Calculated properties

Formula  Space group  Method  Heat of formation [eV per atom]
MgScSe2  P4/mmm  GGA-PBEsol  -1.41
LaCuGa  C2/m  SevenNet-l3i5 (machine-learned potential)  -0.44